HfZrO4 (space group P-4m2), +1.2% biaxial strain in the (001) plane by PBEsol => energy difference ΔE with respect to the unstrained lattice 5.376 meV/atom, average in-plane stress (tensile positive) 6.839 GPa
HfZrTi2W8 intermetallic (space group P3m1), -2.4% biaxial strain in the (0001) plane by PBE => atomic volume 17.5 Å³/atom